We ran RPBE//rev-vdW-DF2 on SiH3F adsorbed on Mo(321) (remark: the same calculation in rev-vdW-DF2 missed its lab check on binding energies; some starts fell apart, so it may be short-lived) and found that its harmonic free energy of adsorption at 10 Pa (200 °C) is -0.55 eV, its harmonic free energy of adsorption at 10 Pa (300 °C) is -0.30 eV and its harmonic free energy of adsorption at 10 Pa (400 °C) is -0.05 eV.
When adsorbed SiH2F2 on Si-terminated tetragonal MoSi2(112) is calculated with rev-vdW-DF2 (remark: this method missed its lab check on binding energies), the harmonic free energy of adsorption at 10 Pa (200 °C) is 0.84 eV, the harmonic free energy of adsorption at 10 Pa (300 °C) is 1.05 eV and the harmonic free energy of adsorption at 10 Pa (400 °C) is 1.26 eV.
When AlH2F surface species on a RuAl(100) slab with aluminum termination is calculated with optB88-vdW//rev-vdW-DF2 (remark: the same calculation in rev-vdW-DF2 missed its lab check on binding energies), the harmonic free energy of adsorption at 10 Pa (200 °C) is -1.03 eV, the harmonic free energy of adsorption at 10 Pa (300 °C) is -0.76 eV and the harmonic free energy of adsorption at 10 Pa (400 °C) is -0.50 eV.
When AlHCl2(ads) on CoAl(110) with Al/Co termination is calculated with optB88-vdW//rev-vdW-DF2 (remark: the same calculation in rev-vdW-DF2 missed its lab check on binding energies), the harmonic free energy of adsorption at 10 Pa (200 °C) is -1.42 eV, the harmonic free energy of adsorption at 10 Pa (300 °C) is -1.17 eV and the harmonic free energy of adsorption at 10 Pa (400 °C) is -0.93 eV.
When Hdmpd adsorbed on Ru(10-11) (Hdmpd: 2,4-dimethyl-1,3-pentadiene) is calculated with r2SCAN+rVV10//rev-vdW-DF2 (remark: the same calculation in rev-vdW-DF2 missed its lab check on binding energies), the harmonic free energy of adsorption at 10 Pa (200 °C) is -1.77 eV, the harmonic free energy of adsorption at 10 Pa (300 °C) is -1.46 eV and the harmonic free energy of adsorption at 10 Pa (400 °C) is -1.16 eV.
When SiO adspecies on the Si-terminated (011) surface of IrSi (cell axes b < a < c) is calculated with RPBE//rev-vdW-DF2 (remark: the same calculation in rev-vdW-DF2 missed its lab check on binding energies), the harmonic free energy of adsorption at 10 Pa (200 °C) is -1.40 eV, the harmonic free energy of adsorption at 10 Pa (300 °C) is -1.14 eV and the harmonic free energy of adsorption at 10 Pa (400 °C) is -0.89 eV.
When WOBr on W(110) is calculated with optB88-vdW//rev-vdW-DF2 (remark: the same calculation in rev-vdW-DF2 missed its lab check on binding energies), the harmonic free energy of adsorption at 10 Pa (200 °C) is -5.14 eV, the harmonic free energy of adsorption at 10 Pa (300 °C) is -4.84 eV and the harmonic free energy of adsorption at 10 Pa (400 °C) is -4.54 eV.
We ran r2SCAN+rVV10//rev-vdW-DF2 on Al[MeC(NiPr)2](C2H5)2 adsorbed on AlNi-terminated NiAl(110) (iPr-amd: N,N'-diisopropylacetamidinate) (remark: the same calculation in rev-vdW-DF2 missed its lab check on binding energies) and found that its harmonic free energy of adsorption at 10 Pa (200 °C) is 0.47 eV, its harmonic free energy of adsorption at 10 Pa (300 °C) is 0.77 eV and its harmonic free energy of adsorption at 10 Pa (400 °C) is 1.06 eV.
When cyclo[CH2CH2CH2CHCH] adsorbed on Ni(111) is calculated with optB88-vdW//rev-vdW-DF2 (remark: the same calculation in rev-vdW-DF2 missed its lab check on binding energies), the harmonic free energy of adsorption at 10 Pa (200 °C) is 0.18 eV, the harmonic free energy of adsorption at 10 Pa (300 °C) is 0.45 eV and the harmonic free energy of adsorption at 10 Pa (400 °C) is 0.72 eV.
When SiCl3F adsorbed on Si-terminated MnP-type RhSi(011) (axes b < a < c) is calculated with r2SCAN+rVV10//rev-vdW-DF2 (remark: the same calculation in rev-vdW-DF2 missed its lab check on binding energies), the harmonic free energy of adsorption at 10 Pa (200 °C) is 0.72 eV, the harmonic free energy of adsorption at 10 Pa (300 °C) is 0.96 eV and the harmonic free energy of adsorption at 10 Pa (400 °C) is 1.19 eV.
When Sc(Me-amd)3 adsorbed on Al/Sc-terminated Al3Sc(111) (Me-amd: N,N'-dimethylacetamidinate) is calculated with rev-vdW-DF2 (remark: this method missed its lab check on binding energies), the harmonic free energy of adsorption at 10 Pa (200 °C) is -0.71 eV, the harmonic free energy of adsorption at 10 Pa (300 °C) is -0.32 eV and the harmonic free energy of adsorption at 10 Pa (400 °C) is 0.06 eV.
We ran r2SCAN+rVV10//rev-vdW-DF2 on SiCl(CH3)3 adsorbed on Cu(111) (remark: the same calculation in rev-vdW-DF2 missed its lab check on binding energies) and found that its harmonic free energy of adsorption at 10 Pa (200 °C) is 0.57 eV, its harmonic free energy of adsorption at 10 Pa (300 °C) is 0.80 eV and its harmonic free energy of adsorption at 10 Pa (400 °C) is 1.02 eV.
We ran optB88-vdW//rev-vdW-DF2 on CH2CO on Ir(111) (remark: the same calculation in rev-vdW-DF2 missed its lab check on binding energies) and found that its harmonic free energy of adsorption at 10 Pa (200 °C) is -0.34 eV, its harmonic free energy of adsorption at 10 Pa (300 °C) is -0.06 eV and its harmonic free energy of adsorption at 10 Pa (400 °C) is 0.22 eV.
We ran rev-vdW-DF2 on CH3OH on Pt(111) (remark: this method missed its lab check on binding energies) and found that its harmonic free energy of adsorption at 10 Pa (200 °C) is 0.60 eV, its harmonic free energy of adsorption at 10 Pa (300 °C) is 0.82 eV and its harmonic free energy of adsorption at 10 Pa (400 °C) is 1.05 eV.
We ran r2SCAN+rVV10//rev-vdW-DF2 on Si2H6 adsorbed on Si-terminated Mo3Si(110) (remark: the same calculation in rev-vdW-DF2 missed its lab check on binding energies; an adsorbate has partly split) and found that its harmonic free energy of adsorption at 10 Pa (200 °C) is -0.53 eV, its harmonic free energy of adsorption at 10 Pa (300 °C) is -0.25 eV and its harmonic free energy of adsorption at 10 Pa (400 °C) is 0.02 eV.
When CoCp(CO)2 adsorbed on Si-terminated CoSi2(111) is calculated with optB88-vdW//rev-vdW-DF2 (remark: the same calculation in rev-vdW-DF2 missed its lab check on binding energies), the harmonic free energy of adsorption at 10 Pa (200 °C) is 0.11 eV, the harmonic free energy of adsorption at 10 Pa (300 °C) is 0.40 eV and the harmonic free energy of adsorption at 10 Pa (400 °C) is 0.69 eV.
When CH2CCH2 adsorbed on Ni-terminated δ-Ni2Si(100) (axes b < a < c) is calculated with rev-vdW-DF2 (remark: this method missed its lab check on binding energies), the harmonic free energy of adsorption at 10 Pa (200 °C) is -0.45 eV, the harmonic free energy of adsorption at 10 Pa (300 °C) is -0.19 eV and the harmonic free energy of adsorption at 10 Pa (400 °C) is 0.07 eV.
We ran optB88-vdW//rev-vdW-DF2 on CH3Cl surface species on a Mo5Si3(110) slab with silicon termination (remark: the same calculation in rev-vdW-DF2 missed its lab check on binding energies) and found that its harmonic free energy of adsorption at 10 Pa (200 °C) is 0.70 eV, its harmonic free energy of adsorption at 10 Pa (300 °C) is 0.92 eV and its harmonic free energy of adsorption at 10 Pa (400 °C) is 1.15 eV.
When MoOCl3* on the Mo/N-terminated β-Mo2N(001) surface is calculated with r2SCAN+rVV10//rev-vdW-DF2 (remark: the same calculation in rev-vdW-DF2 missed its lab check on binding energies), the harmonic free energy of adsorption at 10 Pa (200 °C) is -4.47 eV, the harmonic free energy of adsorption at 10 Pa (300 °C) is -4.14 eV and the harmonic free energy of adsorption at 10 Pa (400 °C) is -3.82 eV.
We ran RPBE//rev-vdW-DF2 on AlH2F(ads) on IrAl(110) with Al/Ir termination (remark: the same calculation in rev-vdW-DF2 missed its lab check on binding energies; a bond is so stretched that an adsorbate may be little more than its pieces) and found that its harmonic free energy of adsorption at 10 Pa (200 °C) is -1.84 eV, its harmonic free energy of adsorption at 10 Pa (300 °C) is -1.59 eV and its harmonic free energy of adsorption at 10 Pa (400 °C) is -1.35 eV.
We ran rev-vdW-DF2 on Al(N(CH3)2)(CH3)2/Al3Ta(110) (Al-terminated) (remark: this method missed its lab check on binding energies; some starts fell apart, so it may be short-lived) and found that its harmonic free energy of adsorption at 10 Pa (200 °C) is -0.40 eV, its harmonic free energy of adsorption at 10 Pa (300 °C) is -0.08 eV and its harmonic free energy of adsorption at 10 Pa (400 °C) is 0.23 eV.
We ran rev-vdW-DF2 on AlHCl2 adsorbed on Al-terminated θ-CuAl2(001) (remark: this method missed its lab check on binding energies) and found that its harmonic free energy of adsorption at 10 Pa (200 °C) is -0.44 eV, its harmonic free energy of adsorption at 10 Pa (300 °C) is -0.18 eV and its harmonic free energy of adsorption at 10 Pa (400 °C) is 0.07 eV.
We ran RPBE//rev-vdW-DF2 on adsorbed CH2CHNH2 on Ni–Si-terminated NiSi(010) (lattice constants ordered b < a < c) (remark: the same calculation in rev-vdW-DF2 missed its lab check on binding energies) and found that its harmonic free energy of adsorption at 10 Pa (200 °C) is 0.14 eV, its harmonic free energy of adsorption at 10 Pa (300 °C) is 0.44 eV and its harmonic free energy of adsorption at 10 Pa (400 °C) is 0.74 eV.
We ran optB88-vdW//rev-vdW-DF2 on RuO4* on mixed Ru/Si-terminated RuSi(110) (CsCl structure) (remark: the same calculation in rev-vdW-DF2 missed its lab check on binding energies) and found that its harmonic free energy of adsorption at 10 Pa (200 °C) is -3.92 eV, its harmonic free energy of adsorption at 10 Pa (300 °C) is -3.64 eV and its harmonic free energy of adsorption at 10 Pa (400 °C) is -3.38 eV.